DFT results

## solid Al(C9H22N3Si)(Me)2 (C9H22N3Si has SMILES [CH2-][Si](C)(C)C1N(C)CN(C)CN1C), molecular crystal, space group P21/c, 4 formula units per primitive cell
rev-vdW-DF2 results
mass density: 1.106 g/cm3
unique-axis lattice constant: 19.458 Å

## monoclinic ZrO2 (P21/c) with uncompensated O vacancies on 1.56% of O sites, Zr32O63 supercell in its lowest-energy orientation, clamped to the 0% biaxially strained (001) plane of the polar phase
r2SCAN+rVV10 results
density ρ: 5.869 g/cm3
effective frequency of the polar lattice vibrations: 352 cm^-1

## wurtzite GaN with Nd on 4.17% of the cation sites, stress-free, one quasi-random Ga46Nd2N48 cell
r2SCAN+rVV10 results
density ρ: 6.211 g/cm3
effective polar phonon frequency perpendicular to the c axis: 539 cm^-1
c-axis effective polar phonon wavenumber: 513 cm^-1

## polar orthorhombic (Pca21) ZrO2 with Gd on 6.25% of the cation sites and compensating vacancies on 1.56% of the O sites, (001) film at 0% biaxial strain, one quasi-random Zr30Gd2O63 cell
r2SCAN+rVV10 results
density ρ: 6.123 g/cm3
effective frequency of the polar lattice vibrations: 289 cm^-1

## P21/c Hf0.5Zr0.5O2 with 12.5% of the cations replaced by Ce, εxx = εyy = 0% referred to the polar phase's (001) plane, this phase's own lowest-energy orientation, one SQS realization, Hf14Zr14Ce4O64
r2SCAN+rVV10 results
density ρ: 7.866 g/cm3
effective frequency of the polar lattice vibrations: 333 cm^-1

## titanium(IV) carbide (TiC) in Fm-3m, Cl randomly substituted for C, concentration 12% on the carbon sublattice, 5.8 per 100 sites overall
DFT-PBEsol results
density ρ: 4.94 g/cm3
relative volume difference from the pristine crystal with the same number of sites (uncertain by 0.5 percentage points or more): 6.0 %

## tetragonal (P42/nmc) ZrO2 with Ta on 12.5% of the cation sites and N on 6.25% of the anion sites, stress-free, one quasi-random Zr28Ta4O60N4 cell
r2SCAN+rVV10 results
density ρ: 6.597 g/cm3
effective frequency of the polar lattice vibrations: 219 cm^-1

## Mo3Si in Pm-3n, antisite disorder, long-range order parameter 0.50, where 1 is ordered and 0 random
DFT-PBEsol results
density ρ: 8.99 g/cm3
relative volume difference from the pristine crystal with the same number of sites (uncertain by 0.5 percentage points or more): 2.4 %

## vanadium trialuminide (Al3V) in I4/mmm, atomic site-swapping disorder, D0₂₂ long-range order S = 0.00, where S = 1 is the ordered compound and S = 0 the random solid solution
DFT-PBEsol results
remark: a cell changed shape, which a film might not allow
density ρ: 3.68 g/cm3
relative volume difference from the pristine crystal with the same number of sites (uncertain by 0.5 percentage points or more): 3.3 %

## nickel disilicide (NiSi2) in Fm-3m, randomly located hydrogen interstitial defects (H_i), concentration of 5.8 per 100 host sites
DFT-PBEsol results
density ρ: 4.85 g/cm3
relative volume difference from the pristine crystal with the same number of sites (uncertain by 0.5 percentage points or more): 0.5 %

## polar o-HfO2 with 6.25% of the cations replaced by Pr and 1.56% of the O sites left vacant as compensation, 0 GPa, Hf30Pr2O63 quasirandom supercell, single configuration
r2SCAN+rVV10 results
density ρ: 10.230 g/cm3
effective frequency of the polar lattice vibrations: 299 cm^-1

## Nb4Cl16F4 in solid form, molecular crystal, space group P-1, Z = 1 in the primitive cell
rev-vdW-DF2 results
mass density: 2.702 g/cm3
lowest zone-centre optical phonon wavenumber: 33 cm^-1

## O-deficient, Mg-doped monoclinic ZrO2 (P21/c), 3.12% of cation sites holding Mg and 1.56% of O sites empty for charge neutrality, εxx = εyy = +3% referred to the polar phase's (001) plane, this phase's own lowest-energy orientation, one SQS realization, Zr31MgO63
r2SCAN+rVV10 results
density ρ: 5.628 g/cm3
effective frequency of the polar lattice vibrations: 341 cm^-1

## tantalum heminitride (Ta2N) in P-3m1, B randomly substituted for N, concentration 9% on the nitrogen sublattice, 3.0 per 100 sites overall
DFT-PBEsol results
density ρ: 15.7 g/cm3
relative volume difference from the pristine crystal with the same number of sites (uncertain by 0.5 percentage points or more): 0.7 %

## O-deficient, Sc-doped monoclinic ZrO2 (P21/c), 6.25% of cation sites holding Sc and 1.56% of O sites empty for charge neutrality, 0 GPa, Zr30Sc2O63 quasirandom supercell, single configuration
r2SCAN+rVV10 results
density ρ: 5.678 g/cm3
effective frequency of the polar lattice vibrations: 350 cm^-1

## tetragonal (P42/nmc) HfO2 with Si on 6.25% of the cation sites, clamped to the polar phase's (001) plane at 0% biaxial strain, in its own lowest orientation, one quasi-random Hf30Si2O64 cell
r2SCAN+rVV10 results
remark: the tetragonal cell is distorted, and is tetragonal only on average
density ρ: 10.113 g/cm3
effective frequency of the polar lattice vibrations: 258 cm^-1

## moly disilicide (MoSi2) in I4/mmm, P randomly substituted for Si, concentration 5% on the silicon sublattice, 3.2 per 100 sites overall
DFT-PBEsol results
density ρ: 6.37 g/cm3
relative volume difference from the pristine crystal with the same number of sites (uncertain by 0.5 percentage points or more): -0.2 %

## wurtzite Al0.75Sc0.25N with Zr on 18.8% of the cation sites and compensating vacancies on 6.25% of the cation sites, stress-free, one quasi-random Al24Sc12Zr9N48 cell
r2SCAN+rVV10 results
density ρ: 3.907 g/cm3
effective polar phonon frequency perpendicular to the c axis: 575 cm^-1
c-axis effective polar phonon wavenumber: 321 cm^-1

## polar orthorhombic (Pca21) ZrO2 with Si on 6.25% of the cation sites, (001) film, in-plane biaxial strain -2%, a single quasi-random Zr30Si2O64 configuration
r2SCAN+rVV10 results
density ρ: 6.008 g/cm3
effective frequency of the polar lattice vibrations: 303 cm^-1

## P42/nmc tetragonal Hf0.5Zr0.5O2, Ga on 6.25% of cation sites, compensating O vacancies on 1.56% of O sites, εxx = εyy = +3% referred to the polar phase's (111) plane, this phase's own lowest-energy orientation, one SQS realization, Hf15Zr15Ga2O63
r2SCAN+rVV10 results
remark: the tetragonal cell is distorted, and is tetragonal only on average
density ρ: 7.918 g/cm3
effective frequency of the polar lattice vibrations: 210 cm^-1

## monoclinic P21/c Hf0.5Zr0.5O2 with 3.12% Mg substitution on the cation sublattice and, on the O sublattice, 1.56% charge-compensating plus 3.12% uncompensated vacancies, 0 GPa, Zr16Hf15MgO61 quasirandom supercell, single configuration
r2SCAN+rVV10 results
density ρ: 7.726 g/cm3
effective frequency of the polar lattice vibrations: 349 cm^-1

## monoclinic P21/c HfO2 with 6.25% Sc substitution on the cation sublattice and, on the O sublattice, 1.56% charge-compensating plus 3.12% uncompensated vacancies, 0 GPa, Hf30Sc2O61 quasirandom supercell, single configuration
r2SCAN+rVV10 results
density ρ: 9.766 g/cm3
effective frequency of the polar lattice vibrations: 351 cm^-1

## monoclinic (P21/c) HfO2 with Ga on 9.38% of the cation sites and P on 9.38% of the cation sites, stress-free, one quasi-random Hf26Ga3P3O64 cell
r2SCAN+rVV10 results
density ρ: 9.044 g/cm3
effective frequency of the polar lattice vibrations: 341 cm^-1

## Ge,Ti-codoped polar orthorhombic Hf0.5Zr0.5O2 (Pca2₁) with 6.25% Ge and 6.25% Ti on the cation sites, 0 GPa, Hf14Zr14Ge2Ti2O64 quasirandom supercell, single configuration
r2SCAN+rVV10 results
density ρ: 7.886 g/cm3
effective frequency of the polar lattice vibrations: 278 cm^-1